Simulation summary

formula & symmetry & theory & result \\
\hline
α-CTa2 & #164 & r2SCAN+rVV10 & energy width of the hyperbolic regime 0.00 eV; L* value 76; minimum plasma frequency over polarization directions 3.75 eV; LSPR quality factor −ε′/ε″ (λ = 633 nm) 0.00 \\
AuKTe & #194 & r2SCAN+rVV10 & energy width of the hyperbolic regime 0.00 eV; CIELAB chroma C*ab 3; L* value 56; a* 1; b* component in CIE L*a*b* color space -3; solar absorptance of a flat surface 74 % \\
SrMgIn3 & I-4m2 & r2SCAN meta-GGA & energy width of the hyperbolic regime 0.30 eV; CIELAB chroma C*ab 1; L* value 81; a* 1; b* component in CIE L*a*b* color space 1; minimum plasma frequency over polarization directions 3.10 eV \\
RuSiV2 & #216 & r2SCAN meta-GGA & energy width of the hyperbolic regime 0.00 eV; CIELAB chroma C*ab 2; L* value 80; a* 0.00; b* component in CIE L*a*b* color space -2; minimum plasma frequency over polarization directions 3.34 eV \\
TiMoRe2 & Fm-3m & r2SCAN meta-GGA & energy width of the hyperbolic regime 0.00 eV; CIELAB chroma C*ab 2; L* value 80; a* 2; b* component in CIE L*a*b* color space 0.00; minimum plasma frequency over polarization directions 3.93 eV \\
As2RbRh2 & #139 & r2SCAN+rVV10 & energy width of the hyperbolic regime 0.07 eV; CIELAB chroma C*ab 5; L* value 69; a* -4; b* component in CIE L*a*b* color space -3; minimum plasma frequency over polarization directions 1.50 eV \\
Al3GaPt2 & #115 & r2SCAN+rVV10 & energy width of the hyperbolic regime 0.00 eV; CIELAB chroma C*ab 23; L* value 93; a* -6; b* component in CIE L*a*b* color space 22; minimum plasma frequency over polarization directions 7.45 eV \\
TeTh & #225 & r2SCAN meta-GGA & energy width of the hyperbolic regime 0.00 eV; CIELAB chroma C*ab 13; L* value 69; a* 12; b* component in CIE L*a*b* color space 3; minimum plasma frequency over polarization directions 5.26 eV \\